DFT results

[DFT (r2SCAN)] Sc₃₀NaSe₄₅ [C2/m]: shear modulus G = 17 GPa, modulus of elasticity = 41 GPa
[DFT (r2SCAN)] Sn₂InRh [Cmce]: shear modulus G = 39 GPa, modulus of elasticity = 99 GPa
[DFT (r2SCAN)] MgCaBa₃Si₂N₆ [P1̄]: shear modulus G = 35 GPa, modulus of elasticity = 92 GPa
[DFT-PBEsol] PdGe₂ [Cmce]: shear modulus G = 37 GPa, modulus of elasticity = 100 GPa
[DFT (r2SCAN)] Nb₈Ta₁₃CsSi₁₄N₄₂ [P6̄]: shear modulus G = 48 GPa, modulus of elasticity = 122 GPa
[DFT (r2SCAN)] Pt₂₀La₇B₈ [I4/mmm]: shear modulus G = 55 GPa, modulus of elasticity = 148 GPa
[DFT (r2SCAN)] Al₂CeN₃ [Cmc2₁]: shear modulus G = 73 GPa, modulus of elasticity = 190 GPa
[r2SCAN+rVV10] Zr₂RbOTeSe [P4/mmm]: shear modulus G = 28 GPa, modulus of elasticity = 70 GPa
[DFT (r2SCAN)] CoNi₃Te₈ [R3̄]: shear modulus G = 43 GPa, modulus of elasticity = 97 GPa
[DFT (r2SCAN)] NbMo7Ge4Si12 [P4/mmm]: shear modulus G = 176 GPa, modulus of elasticity = 409 GPa
[r2SCAN+rVV10] Tl(IO3)(SeO4) [P1]: shear modulus G = 17 GPa, modulus of elasticity = 43 GPa
[DFT-PBEsol] LaTa2Ru3 [P4/mmm]: shear modulus G = 72 GPa, modulus of elasticity = 189 GPa
[DFT (r2SCAN)] Sn₁₀RhGe₄SbO₃₂ [Fmmm]: shear modulus G = 102 GPa, modulus of elasticity = 264 GPa
[DFT (r2SCAN)] ZrCo₂Ge [Fm3̄m]: shear modulus G = 77 GPa, modulus of elasticity = 201 GPa
[DFT (r2SCAN)] Hf₃Sc₂Li₂N₆ [R3̄m]: shear modulus G = 160 GPa, modulus of elasticity = 378 GPa
[DFT (r2SCAN)] PtNiSi [P6̄2m]: shear modulus G = 68 GPa, modulus of elasticity = 187 GPa